Within LAK on r²SCAN geometries, heavily Sn-doped Si$_{3}$Ge (P-4m2) with 0.521% substitution on the Si sublattice (1.9×10²⁰ cm⁻³) (chemically ordered alloy, supercell of neutral dopants, mm2 dopant site with 2 Si and 2 Ge nearest neighbors, lattice constants from undoped r2SCAN, SOC not included) (remark: not checked against measurements; another form is close in energy, and other methods may prefer it) is found to have a free carriers per dopant in the host bands of 0.00.
4H-SiC (P63mc) with O on 6.25% of the Si sites (3.0×10²¹ cm⁻³) (periodic array of neutral dopants, site beside 4 C (quasi-cubic), at the undoped r2SCAN lattice, site symmetry m, no spin-orbit coupling) was studied in r²SCAN (remark: not checked against measurements; the structure may be peculiar to so small a cell; another form is close in energy, and other methods may prefer it; one dopant per cell can't show mixed charge states), where its free carriers per dopant in the host bands equals 0.00.
heavily Pb-doped Si$_{3}$Ge (P-4m2) with 2.08% substitution on the Si sublattice (7.5×10²⁰ cm⁻³) (chemically ordered alloy, supercell of neutral dopants, mm2 dopant site with 2 Si and 2 Ge nearest neighbors, lattice constants from undoped r2SCAN, SOC not included) was studied in LAK on r²SCAN geometries (remark: not checked against measurements; another form is close in energy, and other methods may prefer it), where its free carriers per dopant in the host bands equals 0.00.
Within TASK on r²SCAN geometries, rutile GeO2 (P42/mnm) with Ti on 4.17% of the Ge sites (1.5×10²¹ cm⁻³) (periodic array of neutral dopants, at the undoped r2SCAN lattice, no spin-orbit coupling) (remark: not checked against measurements) is found to have a free carriers per dopant in the host bands of 0.00.
Within HSE06 on r²SCAN+rVV10 geometries, Te-doped 2H-WS$_{2}$ (P63/mmc) with 2.08% of S sites substituted (7.7×10²⁰ cm⁻³) (layered bulk, neutral dopants in a periodic supercell, undoped r2SCAN+rVV10 lattice parameters, without SOC) (remark: not checked against measurements) is found to have a free carriers per dopant in the host bands of 0.00, a theoretical host E$_{g}$ without dopants of 1.576 eV and a theoretical gap between occupied and unoccupied bands of the doped supercell at the sampled k-points of 1.495 eV.
AlN:Ge (P6_3mc, N_Ge = 6.7×10²⁰ cm⁻³, substitutional on 1.39% of the Al sublattice) (periodic dopants in charge state q = 0, undoped lattice parameters from r2SCAN, w/o SOC) was studied in TASK on r²SCAN geometries (remark: not checked against measurements; one dopant per cell can't show mixed charge states), where its free carriers per dopant in the host bands equals 0.00.